Computed values

Q: What does LDA give for lithium and aluminum co-doped ZnO, hexagonal BN-like polymorph with planarity enforced, 4.17% and 4.17% of cation sites respectively (fully relaxed, single Zn44Li2Al2O48 SQS) (remark: not checked against measurements)?
A: The energy relative to the wurtzite phase is 108.2 meV per formula unit.

Task: estimate the PBEsol result for zinc blende Zn0.67Mg0.33O with Ge on 4.17% of the cation sites and compensating vacancies on 4.17% of the cation sites (stress-free, one quasi-random Zn28Mg16Ge2O48 cell) (remark: not checked against measurements).
Answer: energy relative to the wurtzite phase 39.1 meV per formula unit

Q: What does PBEsol give for beryllium and silicon co-doped AlN, hexagonal BN-like polymorph with planarity enforced, 16.7% and 16.7% of cation sites respectively (fully relaxed, single Al32Be8Si8N48 SQS) (remark: not checked against measurements)?
A: The energy relative to the wurtzite phase is 267.4 meV per formula unit.

Task: estimate the r²SCAN+rVV10 result for rock salt ZnO with Na on 4.17% of the cation sites and In on 4.17% of the cation sites (stress-free, one quasi-random Zn44Na2In2O48 cell) (remark: this method missed its lab check).
Answer: energy relative to the wurtzite phase 104.5 meV per formula unit